According to r2SCAN+SOC, the (110) surface of Pt3Au (Pmmm) (4.6 Å film) has an E<sub>surf</sub> of 1.50 J/m².

According to HISS, a Pb<sub>2</sub>CdTe<sub>3</sub>(001) slab (Immm, no. 71) (6.6 Å film) (remark: doubtful: it includes the strain energy of another functional's geometry) has an E<sub>surf</sub> of 0.49 J/m².

According to DFT-r2SCAN, a FeCoSi(10-10) slab (P-62m, no. 189) (15.2 Å film) has an E<sub>surf</sub> of 2.57 J/m².

At the PET-MAD-S 1.6 (machine-learned potential) level, a La<sub>6</sub>AlTe<sub>2</sub>(10-10) slab (P-62m, no. 189) (14.9 Å film) shows an E<sub>surf</sub> of 0.54 J/m².

At the r2SCAN+D4 level, the (11-20) surface of K2SiH6 (P-3m1) (5.3 Å film) (remark: doubtful: it includes the strain energy of another functional's geometry) shows an E<sub>surf</sub> of 0.46 J/m².

According to DFT-HSE06, a MgScIrNi(110) slab (F-43m, no. 216) (8.8 Å film) (remark: doubtful: it includes the strain energy of another functional's geometry) has an E<sub>surf</sub> of 1.62 J/m².

At the DFT-PBEsol level, a Ti<sub>4</sub>CP<sub>2</sub>N(11-20) slab (P-3m1, no. 164) (6.3 Å film) shows an E<sub>surf</sub> of 2.41 J/m².

At the DFT (LDA) level, a ScPt<sub>2</sub>Zn<sub>2</sub>Ga<sub>2</sub>(0001) slab (R-3m, no. 166) (20.7 Å film) (remark: doubtful: it includes the strain energy of another functional's geometry) shows an E<sub>surf</sub> of 1.55 J/m².

At the DFT-PBEsol level, the (11-20) surface of wurtzite MnTe (P63mc) (6.6 Å film) (remark: not the ground state) shows an E<sub>surf</sub> of 0.37 J/m².

According to MACE-MPA-0 (machine-learned potential), a BaLaAu<sub>4</sub>(11-20) slab (P6/mmm, no. 191) (4.8 Å film) has an E<sub>surf</sub> of 0.64 J/m².

According to PET-MAD-S 1.6 (machine-learned potential), the (110) surface of TiV2Mo (Fm-3m) (8.6 Å film) has an E<sub>surf</sub> of 2.58 J/m².

According to DFT-HSE06, the (100) surface of Mg2LaSnGe (I4mm) (8.8 Å film) (remark: doubtful: it includes the strain energy of another functional's geometry) has an E<sub>surf</sub> of 1.05 J/m².

According to MACE-MPA-0 (machine-learned potential), an InNbO<sub>4</sub>(001) slab (C2/m, no. 12) (13.3 Å film) has an E<sub>surf</sub> of 0.77 J/m².

According to DFT-HSE06, a Ba<sub>6</sub>Pd<sub>2</sub>Zn(11-20) slab (P-31m, no. 162) (15.7 Å film) (remark: doubtful: it includes the strain energy of another functional's geometry) has an E<sub>surf</sub> of 0.43 J/m².

At the MACE-MPA-0 (machine-learned potential) level, a RbNbAsO<sub>5</sub>Cl(100) slab (P4/nmm, no. 129) (13.4 Å film) shows an E<sub>surf</sub> of 0.36 J/m².

At the DFT-HSE06 level, a PtAg<sub>5</sub>(110) slab (P4/mmm, no. 123) (6.0 Å film) (remark: doubtful: it includes the strain energy of another functional's geometry) shows an E<sub>surf</sub> of 1.02 J/m².

At the DFT-HSE06 level, a MgZrNi<sub>2</sub>(010) slab (Amm2, no. 38) (5.0 Å film) (remark: doubtful: it includes the strain energy of another functional's geometry) shows an E<sub>surf</sub> of 1.70 J/m².

According to PET-MAD-S 1.6 (machine-learned potential), a HfMoSi<sub>4</sub>(110) slab (P4/mmm, no. 123) (9.1 Å film) has an E<sub>surf</sub> of 1.79 J/m².

According to MACE-MPA-0 (machine-learned potential), a CoNiSi<sub>2</sub>(010) slab (Pmc2<sub>1</sub>, no. 26) (5.8 Å film) has an E<sub>surf</sub> of 2.90 J/m².

At the DFT-PBEsol level, a SrPd<sub>2</sub>Si<sub>2</sub>(100) slab (I4/mmm, no. 139) (10.7 Å film) shows an E<sub>surf</sub> of 1.16 J/m².

At the PET-MAD-S 1.6 (machine-learned potential) level, a Hf<sub>2</sub>Nb<sub>2</sub>CN<sub>2</sub>(100) slab (Imm2, no. 44) (8.8 Å film) shows an E<sub>surf</sub> of 1.79 J/m².

At the DFT-PBEsol level, a Ca<sub>2</sub>Ti<sub>2</sub>SnO<sub>8</sub>(110) slab (C2/m, no. 12) (10.5 Å film) shows an E<sub>surf</sub> of 0.88 J/m².

At the DFT-r2SCAN level, a NbO-type WN(110) slab (12.5 Å film) shows an E<sub>surf</sub> of 3.58 J/m².

According to PET-OMat-S (machine-learned potential), a ZnVO<sub>3</sub>(010) slab (Cmcm, no. 63) (15.2 Å film) has an E<sub>surf</sub> of 0.67 J/m².